Computed values

PBEsol ΔSCF on r2SCAN+rVV10 geometries gives a C atom (in C5H7O2; bonded to 3 H and C; one of 2 alike) of reacted acetylacetone (enol) (split into C5H7O2 (on Zr) and H (on O)) on hydroxylated monoclinic ZrO2(001), with 7.5 bridging OH per nm² (coverage 0.93 per nm²) (remark: not checked against measurements; other products may be lower) a core-level C 1s binding-energy shift relative to C bonded to 3 H and C in gaseous Hacac, a mean over 2 such atoms of -1.28 eV.

r2SCAN ΔSCF on r2SCAN+rVV10 geometries predicts that a C atom (in C2H5Ga; bonded to 2 H, C and Ga) of the adsorbed product of the step O-H* + O-GaEt2* → (O)2GaEt* + C2H6 (earlier: GaEt3 binds at O-H and loses Et as C2H6) on hydroxylated alpha-phase Al<sub>2</sub>O<sub>3</sub> (0001) with 15.3 × 10¹⁴ bridging OH groups per cm² (adsorbate coverage of 0.73 per nm²) (remark: not checked against measurements; the product may have lower forms) has a carbon 1s core-level binding energy shift relative to C with 2 H, C and Ga neighbours in gaseous triethylgallium of -1.10 eV, an initial-state component of the C 1s BE shift referenced to C with 2 H, C and Ga neighbors in gaseous Ga(C2H5)3 of -0.45 eV and a final-state (screening) part of the C 1s shift (relative to C bonded to 2 H, C and Ga in gaseous GaEt3) of -0.65 eV.

r2SCAN ΔSCF on HSE06 geometries gives a C atom (bonded to 4 Si at 1.75 to 1.88 Å; 2.5 Å from the defect's centre; 1.6 Å into the 4H-SiC from the interface at the Si face (0001) of 4H-SiC) at a C dangling bond (backed by three Si, a C adatom over a second-layer C) with N in place of the C (charge 0; 0.3 Å into the amorphous SiO2 from the interface at the Si face (0001) of 4H-SiC) in a stack of SiO<sub>2</sub> on 4H-SiC(0001) and (000-1) (remark: atoms' shifts narrowly missed their lab check; one small model of the interface; atoms move off their sites) a C 1s CLS vs. the mean BE inside defect-free 4H-SiC of -0.23 eV.

HSE06 ΔSCF on r2SCAN+rVV10 geometries gives a C atom (in C12H15HfO; bonded to H, 2 C and Hf; one of 8 alike) of the adsorbed product of the step O-Hf(MeCp)2(OMe)* + H2O + H2O → O-Hf(MeCp)2(OH)* + MeOH + H2O (earlier: Hf(MeCp)2Me(OMe) binds at O-H and loses Me as CH4) on α-cristobalite SiO2(101) with 4.9 single silanols per nm² (coverage 0.61 per nm²) (remark: not checked against measurements; the product may have lower forms) a core-level C 1s binding-energy shift (relative to C bonded to H, 2 C and Hf in gaseous Hf(MeCp)2Me(OMe), a mean over 4 such atoms) of 0.48 eV.

HSE06 ΔSCF on r2SCAN+rVV10 geometries predicts that a C atom (in C8H26HfN4; bonded to 3 H and N; one of 8 alike) of reacted Hf(NMe2)4 (turned into C8H26HfN4 (with H2 from the slab, on O)) on AlN(0001), with OH on three in four of the top Al atoms and H2O on the rest (coverage 1.00 per nm²) (remark: not checked against measurements; the slab has an unscreened polarization field; the surface is metastable, as it has a lower form; other products may be lower) has a C 1s binding-energy shift relative to gas-phase Hf(NMe2)4 (C bonded to 3 H and N), averaged over 8 atoms of this kind of 0.70 eV.

r2SCAN ΔSCF on r2SCAN+rVV10 geometries gives a C atom (in C7H18NSi, which has no bond to the surface; bonded to 3 H and Si; C-Si 1.86 Å) of reacted trimethyl(pyrrolidino)silane (turned into C7H18NSi (with H from the slab, with no bond to the surface)) on hydroxylated anatase TiO2(001), with 4.7 terminal OH per nm² (coverage 0.78 per nm²) (remark: not checked against measurements; the real surface's full reconstruction is left out; other products may be lower) a core-level C 1s binding-energy shift (relative to C bonded to 3 H and Si in gaseous SiMe3(NC4H8)) of 1.46 eV, an initial-state part of the C 1s shift (relative to C bonded to 3 H and Si in gaseous SiMe3(NC4H8)) of 2.21 eV and a final-state (screening) part of the C 1s shift (relative to C bonded to 3 H and Si in gaseous SiMe3(NC4H8)) of -0.75 eV.

r2SCAN ΔSCF on r2SCAN+rVV10 geometries predicts that a C atom (in C7H5CoO2; bonded to O and Co, and to N of the surface) of reacted CoCp(CO)2 (turned into C7H7CoNO2 (with NH2 from the slab, on Hf)) on aminated m-HfO<sub>2</sub>(001) with 3.8 bridging NH<sub>2</sub>/nm² and 3.8 bridging OH/nm² (adsorbate coverage of 0.95 per nm²) (remark: not checked against measurements; the surface is metastable, as it has a lower form; other products may be lower; less sure, as electrons probably drifted into a level that the hole pulls down) has a core-level C 1s binding-energy shift (relative to C bonded to O and Co in gaseous CoCp(CO)2) of -1.31 eV and a final-state (screening) part of the C 1s shift (relative to C bonded to O and Co in gaseous CoCp(CO)2) of -1.50 eV.

RPBE ΔSCF on r2SCAN+rVV10 geometries predicts that a C atom (in C2H6N; bonded to 3 H and N; one of 2 alike) of the adsorbed product of the step Ti(NMe2)4 → Ti(NMe2)3* + NMe2* on clean Ir(111) surface (adsorbate coverage of 0.98 per nm²) (remark: not checked against measurements; the product may have lower forms) has a core-level C 1s binding-energy shift (relative to C bonded to 3 H and N in gaseous Ti(NMe2)4, a mean over 8 such atoms, after adding the adsorbate-free surface's work function) of -0.34 eV.

r2SCAN ΔSCF on r2SCAN+rVV10 geometries predicts that a C atom (bonded to H and 2 C; one of 4 alike) of intact adsorbed benzotriazole on Mo(110)-(2×1)-O (θ = 1/2, 3-fold hollow sites) (adsorbate coverage of 0.89 per nm²) (remark: not checked against measurements) has a core-level C 1s binding-energy shift (relative to C bonded to H and 2 C in gaseous benzotriazole, a mean over 4 such atoms, after adding the adsorbate-free surface's work function) of -1.27 eV, an initial-state part of the C 1s shift (relative to C bonded to H and 2 C in gaseous benzotriazole, a mean over 4 such atoms, after adding the adsorbate-free surface's work function) of 1.25 eV and a final-state (screening) part of the C 1s shift (relative to C bonded to H and 2 C in gaseous benzotriazole, a mean over 4 such atoms, after adding the adsorbate-free surface's work function) of -2.52 eV.

PBEsol ΔSCF on r2SCAN+rVV10 geometries gives a C atom (bonded to 3 C and O) of intact adsorbed tBuOH on bare NiSi (010) substrate (Pnma axes, b < a, c) (adsorbate coverage of 0.89 per nm²) (remark: not checked against measurements; the thin slab distorts; the surface is metastable, as it has a lower form) a core-level C 1s binding-energy shift (relative to C bonded to O and 3 C in gaseous tBuOH, after adding the adsorbate-free surface's work function) of -0.23 eV.

r2SCAN ΔSCF on r2SCAN+rVV10 geometries predicts that a C atom (in C4H12NSi; bonded to 3 H and C; one of 2 alike) of the adsorbed product of the step SiH2(NEt2)2 → SiH2(NEt2)* + NEt2* on clean (10-10) surface of wurtzite ZnO (adsorbate coverage of 0.75 per nm²) (remark: not checked against measurements; the product may have lower forms) has a core-level C 1s binding-energy shift relative to C bonded to 3 H and C in gaseous SiH2(NEt2)2 of 0.15 eV, an initial-state part of the C 1s shift (relative to C bonded to 3 H and C in gaseous SiH2(NEt2)2) of 1.20 eV and a final-state (screening) part of the C 1s shift (relative to C bonded to 3 H and C in gaseous SiH2(NEt2)2) of -1.05 eV.

r2SCAN ΔSCF on r2SCAN+rVV10 geometries predicts that a C atom (bonded to 2 O and C) of intact adsorbed acetic acid on non-crystalline Ta<sub>2</sub>O<sub>5</sub> carrying 4.7 OH per nm² of surface (adsorbate coverage of 0.79 per nm²) (remark: not checked against measurements; one small patch, and a learned potential made the glass; the surface is metastable, as it has a lower form; at best metastable, as a reacted form is lower; less sure, as electrons probably drifted into a level that the hole pulls down) has a chemical shift ΔE<sub>b</sub> of the carbon 1s binding energy relative to carbon bonded to 2 oxygen atoms and to carbon in AcOH vapour of -1.08 eV and a core-hole screening contribution to the C 1s binding energy shift with respect to C bound to 2 O and another C in gaseous AcOH of -1.88 eV.

RPBE ΔSCF on r2SCAN+rVV10 geometries predicts that a C atom (bonded to 2 H and 2 C, and to W of the surface) of intact adsorbed butanal on bare W(110) (coverage 0.88 per nm²) (remark: not checked against measurements) has a core-level C 1s binding-energy shift (relative to C bonded to 2 H and 2 C in gaseous butanal, 1.50 and 1.52 Å from its heavy neighbours, after adding the adsorbate-free surface's work function) of -1.23 eV.

r2SCAN ΔSCF on r2SCAN+rVV10 geometries predicts that a C atom (in C6H18HfN3; bonded to 3 H and N; one of 6 alike) of the adsorbed product of the step Si-H* + Hf(NMe2)4 → Si-Hf(NMe2)3* + HNMe2 on 4H-SiC(0001):H (one H on every first-layer Si) (adsorbate coverage of 1.02 per nm²) (remark: not checked against measurements; the product may have lower forms) has a C 1s binding-energy shift relative to gas-phase Hf(NMe2)4 (C bonded to 3 H and N), averaged over 8 atoms of this kind of 0.04 eV, a ground-state (initial-state) contribution to the C 1s binding-energy shift relative to C bonded to 3 H and N in gaseous Hf(NMe2)4, averaged over 8 such atoms of 1.09 eV and a C 1s CLS final-state contribution (ref. C bonded to 3 H and N, gaseous Hf(NMe2)4, mean over 8 such atoms) of -1.05 eV.

r2SCAN ΔSCF on r2SCAN+rVV10 geometries predicts that a C atom (in a molecule with no bond to the surface; bonded to 3 H and C) of intact adsorbed BuNH2 on OH/H-terminated Si(100)-(2×1) (one of each per dimer, all OH on the same side of the dimer row) (adsorbate coverage of 0.85 per nm²) (remark: not checked against measurements; the surface is metastable, as it has a lower form) has a core-level C 1s binding-energy shift (relative to C bonded to 3 H and C in gaseous BuNH2) of -1.08 eV, an initial-state part of the C 1s shift (relative to C bonded to 3 H and C in gaseous BuNH2) of 0.02 eV and a final-state (screening) part of the C 1s shift (relative to C bonded to 3 H and C in gaseous BuNH2) of -1.10 eV.

HSE06 ΔSCF on r2SCAN+rVV10 geometries predicts that a C atom (bonded to 3 H and C; 2.0 Å above the adsorbate-free surface's top heavy atom; one of 2 alike) of intact adsorbed AlEt3 on pristine (0001) facet of β-phase Si<sub>3</sub>N<sub>4</sub> (adsorbate coverage of 0.67 per nm²) (remark: not checked against measurements; the surface is metastable, as it has a lower form; at best metastable, as a reacted form is lower) has a C 1s binding energy shift relative to C bonded to 3 H and C in gas-phase AlEt3 of 0.58 eV.

PBEsol ΔSCF on r2SCAN+rVV10 geometries predicts that a C atom (in C2H6Al; bonded to 3 H and Al, and to Pd of the surface) of the adsorbed product of the step AlMe3 → AlMe2* + Me* on clean Pd(111) surface (adsorbate coverage of 0.95 per nm²) (remark: not checked against measurements; the product may have lower forms) has a ΔBE(C 1s) vs. C bonded to 3 H and Al in AlMe3(g) (adsorbate-free surface work function added) of -0.69 eV.

PBEsol ΔSCF on r2SCAN+rVV10 geometries gives a C atom (in C9H15Pt; bonded to 3 H and Pt; 5.7 Å above the adsorbate-free surface's top heavy atom) of the adsorbed product of the step Pt(MeCp)Me3 → C9H15Pt* + H* (Pt(MeCp)Me3 dissociates at a C-H bond of the ring's methyl) on clean Pt(111) surface (adsorbate coverage of 0.94 per nm²) (remark: not checked against measurements; the program warned about the relaxation's electronic state; the product may have lower forms; a charge-transfer final state, so the main line may lie higher) a C 1s BE shift (adsorbate-free surface WF added, ref. C bonded to 3 H and Pt in MeCpPtMe3 gas) of 0.32 eV.

r2SCAN ΔSCF on r2SCAN+rVV10 geometries gives a C atom (bonded to 3 H and N, and to Ru of the surface; one of 4 alike) of intact adsorbed Ta(NMe2)5 on bare RuAl(110) (coverage 1.00 per nm²) (remark: not checked against measurements; at best metastable, as a reacted form is lower) a C 1s binding energy plus the adsorbate-free surface's work function, minus the 1s binding energy of C bonded to 3 H and N in gas-phase Ta(NMe2)5 of -0.87 eV.

r2SCAN ΔSCF on r2SCAN+rVV10 geometries gives a C atom (bonded to O and Mo; one of 5 alike) of intact adsorbed Mo(CO)6 on clean MgO(100) slab (adsorbate coverage of 0.71 per nm²) (remark: not checked against measurements; a bond of the surface opens; less sure, as electrons probably drifted into a level that the hole pulls down) a C 1s CLS relative to the C bonded to O and Mo in gas-phase molybdenum hexacarbonyl of -2.29 eV and a final-state (screening) part of the C 1s shift (relative to C bonded to O and Mo in gaseous hexacarbonylmolybdenum) of -1.19 eV.

PBEsol ΔSCF on r2SCAN+rVV10 geometries gives a C atom (bonded to H and 2 C, and to Ru of the surface; one of 4 alike) of intact adsorbed benzotriazole on clean Ru(0001) surface (adsorbate coverage of 0.99 per nm²) (remark: not checked against measurements) a core-level C 1s binding-energy shift (relative to C bonded to H and 2 C in gaseous benzotriazole, a mean over 4 such atoms, after adding the adsorbate-free surface's work function) of -1.12 eV.

r2SCAN ΔSCF on r2SCAN+rVV10 geometries predicts that a C atom (in C2H5; bonded to 2 H and C, and to Si of the surface) of reacted ZnEt2 (split into C2H5Zn (on Ge) and C2H5 (on Si)) on bare Si0.5Ge0.5(100), with buckled dimers (p(2×2)) (coverage 0.82 per nm²) (remark: not checked against measurements; one random arrangement of the alloy; other products may be lower) has a C 1s chemical shift relative to C bonded to 2 H, C and Zn in gas-phase Zn(C2H5)2 of -0.60 eV, an initial-state contribution to ΔE<sub>B</sub>(C 1s) relative to C bonded to 2 H, C and Zn in gas-phase Zn(C2H5)2 of 1.16 eV and a final-state (screening) part of the C 1s shift (relative to C bonded to 2 H, C and Zn in gaseous ZnEt2) of -1.76 eV.

PBEsol ΔSCF on r2SCAN+rVV10 geometries predicts that a C atom (bonded to H and 2 C, and to Rh of the surface; one of 3 alike) of intact adsorbed Pt(MeCp)Me3 on clean Rh(111) surface (adsorbate coverage of 1.01 per nm²) (remark: not checked against measurements; partly dissociated, with a bond stretched by over 18%) has a core-level C 1s binding-energy shift (relative to C bonded to H, 2 C and Pt in gaseous Pt(MeCp)Me3, a mean over 3 such atoms, after adding the adsorbate-free surface's work function) of -1.11 eV.

r2SCAN ΔSCF on r2SCAN+rVV10 geometries gives a C atom (bonded to 3 H and C) of intact adsorbed EtOH on bare zinc-blende ZnS(110) (adsorbate coverage of 0.82 per nm²) (remark: not checked against measurements) a C 1s chemical shift relative to C bonded to 3 H and C in gas-phase EtOH of -0.09 eV, an initial-state part of the C 1s shift (relative to C bonded to 3 H and C in gaseous EtOH) of 1.08 eV and a final-state (screening) part of the C 1s shift (relative to C bonded to 3 H and C in gaseous EtOH) of -1.17 eV.

CCSD(T) with a fixed core hole on r2SCAN+rVV10 geometries gives a C atom (bonded to 2 H and 2 C) of gaseous propane (C3H8) (isolated molecule) an E<sub>B</sub>(C 1s) − E<sub>B</sub>(C 1s of C bonded to 4 H in gas-phase CH<sub>4</sub>) of -0.22 eV.

HSE06 ΔSCF on r2SCAN+rVV10 geometries gives a C atom (bonded to 2 H, C and S) of intact adsorbed EtSH on bare Cu2O(111) (coverage 0.81 per nm²) (remark: not checked against measurements; another termination may be more stable; the surface is metastable, as it has a lower form; less sure, as electrons probably drifted into a level that the hole pulls down) a C 1s BE shift from C bonded to 2 H, C and S in gaseous EtSH of -0.48 eV.